{"compound": "PdCuIn2Bi", "space_group": "P3m1", "method": "MS2", "calculated VBM–CBM gap [eV]": 0.00}
{"compound": "TaCo2", "space_group": "Fd-3m", "method": "AM05", "calculated VBM–CBM gap [eV]": 0.00}
{"compound": "Cs₂LaReN₄", "space_group": "I4̄, No. 82", "method": "PBEsol", "mh* (harmonic average over directions) [m0]": 1.004}
{"compound": "Sr₃CaCuAgSb₂", "space_group": "Pm, No. 6", "system": "2 + 2 superlattice", "method": "PBEsol", "remark": "doubtful: the gap is so narrow that the bands may be crossed or inverted", "calculated VBM–CBM gap [eV]": 0.09}
{"compound": "Zr₆Si₂BC", "space_group": "C2/m, No. 12", "system": "1 + 1 superlattice", "method": "PET-OMat-S (machine-learned potential)", "heat of formation [eV per atom]": -0.74}
{"compound": "CaBrCl", "space_group": "Cmmm, No. 65", "system": "1 + 1 superlattice", "method": "PBEsol", "highest Γ-point phonon frequency of the simulation cell [cm^-1]": 230.7}
{"compound": "ScHfRuCo", "space_group": "P4mm", "method": "SevenNet-l3i5 (machine-learned potential)", "single-crystal elastic constant C44 [GPa]": 13.06, "polycrystalline Poisson's ratio ν (Hill average)": 0.420, "polycrystalline longitudinal sound velocity [km s⁻¹]": 4.411, "S-wave velocity of the polycrystalline material [km s⁻¹]": 1.639, "θD from elastic constants [K]": 218.4}
{"compound": "ZrTiMo₂Mg₂C₂", "space_group": "P3m1, No. 156", "system": "1 + 1 superlattice", "method": "PBEsol", "D(E) averaged from about 0.4 eV below to about 0.4 eV above EF [states/eV per atom]": 0.686, "highest Γ-point phonon frequency of the simulation cell [cm^-1]": 666.9}